Computed values

With r2SCAN+rVV10, we obtain for NaCl-type BiY a net magnetic moment μ of 0.0 μB per atom.
Calculations on BaPdF6 (R-3m) with r2SCAN+rVV10 yield a net magnetic moment μ of 0.0 μB per atom.
With r2SCAN+U, we obtain for Ba4CrF10 (No. 79) (remark: the magnetic order is undecided) a net magnetic moment μ of 0.3 μB per atom.
With r2SCAN+rVV10, we obtain for Sr2MnOsO6 (P4/mnc) a net magnetic moment μ of 0.0 μB per atom.
With r2SCAN meta-GGA, we obtain for CuFeO3SSr2 (No. 129) a net magnetic moment μ of 0.0 μB per atom.
Calculations on ScRu6P4 (P-6m2) with r2SCAN meta-GGA yield a net magnetic moment μ of 0.0 μB per atom.
With r2SCAN meta-GGA, we obtain for CsGd2Pt7 (R-3m) a net magnetic moment μ of 1.4 μB per atom.
With DFT (PBE), we obtain for Cs3Fe2O8Ti2 (No. 81) a net magnetic moment μ of 0.0 μB per atom.
Calculations on CuHfPt (No. 63) with r2SCAN meta-GGA yield a net magnetic moment μ of 0.0 μB per atom.
With r2SCAN+rVV10, we obtain for BeCl6CuRb2 (No. 7) a net magnetic moment μ of 0.0 μB per atom.
With r2SCAN meta-GGA, we obtain for RuSSn (No. 31) a net magnetic moment μ of 0.0 μB per atom.
With r2SCAN+rVV10, we obtain for AgBa2NaP2 (No. 187) a net magnetic moment μ of 0.0 μB per atom.
Calculations on YRhPdP2 (I-4m2) with r2SCAN meta-GGA yield a net magnetic moment μ of 0.0 μB per atom.
Calculations on CuLiO4Sb (No. 13) with r2SCAN meta-GGA yield a net magnetic moment μ of 0.0 μB per atom.
With r2SCAN meta-GGA, we obtain for K2NiP2 (No. 62) a net magnetic moment μ of 0.0 μB per atom.
With r2SCAN meta-GGA, we obtain for CoMnRb2S4 (No. 5) a net magnetic moment μ of 0.0 μB per atom.
With r2SCAN meta-GGA, we obtain for LiMg6NiO8 (No. 123) a net magnetic moment μ of 0.0 μB per atom.
With r2SCAN+rVV10, we obtain for SbScSe3 (No. 62) a net magnetic moment μ of 0.0 μB per atom.
Calculations on Br3IRa2 (No. 31) with r2SCAN+rVV10 yield a net magnetic moment μ of 0.0 μB per atom.
Calculations on Sn3Sr (No. 166) with r2SCAN meta-GGA yield a net magnetic moment μ of 0.0 μB per atom.
Calculations on LiVO2F2 (P21/c) with r2SCAN+U yield a net magnetic moment μ of 0.0 μB per atom.
With r2SCAN meta-GGA, we obtain for Li3Mo3O8 (No. 160) a net magnetic moment μ of 0.0 μB per atom.
With r2SCAN+rVV10, we obtain for Cs3FPt (No. 167) a net magnetic moment μ of 0.0 μB per atom.
Calculations on CoCu3Ge4O12 (No. 204) with r2SCAN meta-GGA yield a net magnetic moment μ of 0.3 μB per atom.
With r2SCAN meta-GGA, we obtain for As2InK3 (No. 72) a net magnetic moment μ of 0.0 μB per atom.
Calculations on CaLiPtSb (No. 216) with DFT (PBE) yield a net magnetic moment μ of 0.0 μB per atom.
With r2SCAN meta-GGA, we obtain for Co3RuS8 (No. 148) a net magnetic moment μ of 0.2 μB per atom.
Calculations on FeNa2O6Te (No. 146) with r2SCAN+U yield a net magnetic moment μ of 0.2 μB per atom.
With r2SCAN meta-GGA, we obtain for Fe4ScZr (No. 216) a net magnetic moment μ of 1.2 μB per atom.
Calculations on BrLaO4W (No. 2) with r2SCAN meta-GGA yield a net magnetic moment μ of 0.0 μB per atom.
Calculations on Ca2MnWO6 (P21/c) with HSE06 hybrid DFT yield a net magnetic moment μ of 0.0 μB per atom.
With r2SCAN meta-GGA, we obtain for CoTiF6 (R-3) a net magnetic moment μ of 0.0 μB per atom.